Calculated properties

| crystal | case | theory | remark | ionisation energy of occupied level 10, counted from the highest, degenerate levels grouped [eV] | ionisation energy of occupied level 11, counted from the highest, degenerate levels grouped [eV] | ionisation energy of occupied level 12, counted from the highest, degenerate levels grouped [eV] |
|---|---|---|---|---|---|---|
| gaseous SiClBr2I | name: dibromochloroiodosilane | G0W0@ωB97X-D3(BJ)//ωB97X-D3(BJ) | not checked against measurements | 21.9 | 24.9 | 26.3 |
| gaseous SiHFClI | name: chlorofluoroiodosilane | G0W0@ωB97X-D3(BJ)//ωB97X-D3(BJ) | not checked against measurements | 22.0 | 26.1 | 37.8 |